formula  space group  case  method  surface energy γ of the (110) face with its energetically favored termination [J m⁻²]  WF of the (110) termination with the lowest surface energy [eV]
La11Rh4In9  Cmmm  face: (1 1 0)  DFT-PBEsol  0.76  2.87
Sc8Te  I4/mmm  face: (1 1 0)  DFT-PBEsol  0.85  3.05
Sc2PdAg  P4/mmm  face: (1 1 0)  DFT-r2SCAN  1.24  3.59